{"formula": "ZnGeAsP", "sg": "Cc, no. 9", "xc": "hybrid DFT (HSE06)", "calculated band gap [eV]": 1.6}